Computed values

crystal	space group	system	functional	maximum atom-resolved spin moment [Bohr magnetons]
As1 Cr1 O1 Si1	Pmmn	↑↑ spin arrangement	DFT-HSE06	3.585
Cl6 Cu2 Mo1	R-3	-	HSE06+D3(BJ)	1.782